{"compound": "Hf2YLaO7", "space_group": "Imma", "system": "neutral hafnium antisite on the lanthanum site (Hf_La), 44-atom cell", "method": "r2SCAN meta-GGA", "net μ_spin per cell [μ_B]": 1, "maximum spin magnetic moment on a single atom [μ_B]": 0.210}